Computed values

| Compound | Space group | Functional | Width of the energy range where the principal components of Re ε differ in sign [eV] | Mean imaginary part of the interband dielectric function from 800 to 2500 nm |
|---|---|---|---|---|
| MgHfTa intermetallic | Cmme | r2SCAN | 0.00 | 49 |
| Co5Ni intermetallic | Cmmm | r2SCAN | 0.00 | 35 |
| Sr3Cu4 | Cmcm | r2SCAN | 0.00 | 43 |
| Ba2Au3Zn4Bi | P-4m2 | r2SCAN | 0.00 | 40 |
| Ti2Ta2Zn | Fmmm | r2SCAN | 0.00 | 48 |
| LaCu5Ga7 intermetallic | Imm2 | r2SCAN | 0.00 | 48 |
| MnNi2 intermetallic | I4_1/amd | r2SCAN | 0.00 | 27 |
| Ca5MgZn intermetallic | P4/mmm | r2SCAN | 0.00 | 31 |
| YbPd2Ge2 | I4/mmm | r2SCAN | 0.00 | 37 |
| HoCd2 intermetallic | P6/mmm | r2SCAN | 0.00 | 18 |
| In3Ga3Bi | R-3 | r2SCAN | 0.00 | 91 |
| CaPd6Bi4 | P-6m2 | r2SCAN | 0.00 | 44 |
| Ca2Pd5Cu2Ag | P4/mbm | r2SCAN | 0.00 | 27 |
| CaLa2Sn intermetallic | P4/mmm | r2SCAN | 0.00 | 28 |
| RhTi6N4 | Cmcm | r2SCAN | 0.00 | 43 |
| La2PdCu3Zn4 intermetallic | P-4m2 | r2SCAN | 0.00 | 53 |
| Li4MgPt2Al | P-4m2 | r2SCAN | 0.00 | 48 |
| LaC | C2/m | r2SCAN | 0.00 | 29 |
| Sr3Ni intermetallic | Cmcm | r2SCAN+rVV10 | 0.00 | 32 |
| La2Pd4Sn3Bi intermetallic | P-4m2 | r2SCAN | 0.00 | 31 |
| Ag3Al7 | P-1 | r2SCAN | 0.00 | 59 |
| Y2RhSn | P21/m | r2SCAN | 0.00 | 37 |
| Pt2AuGe4 | R-3m | r2SCAN | 0.00 | 44 |
| Sr2Ag4In3 intermetallic | Cmce | r2SCAN | 0.00 | 49 |
| Hf3Mo2Ag intermetallic | P4/mmm | r2SCAN | 0.00 | 48 |
| La3ScAl8 intermetallic | R3m | r2SCAN | 0.00 | 51 |
| La2Ir3GaAl4 intermetallic | P-4m2 | r2SCAN | 0.00 | 37 |
| La2HfCo intermetallic | Pnma | r2SCAN | 0.00 | 55 |
| SrPt2Bi4 intermetallic | P4_2/mnm | r2SCAN+rVV10 | 0.00 | 42 |
| CaGaSn2 intermetallic | I4/mmm | r2SCAN | 0.00 | 34 |
| Pd6AgAu5 intermetallic | P2/m | r2SCAN | 0.00 | 25 |
| LaIrCuIn5 intermetallic | Imm2 | r2SCAN | 0.00 | 40 |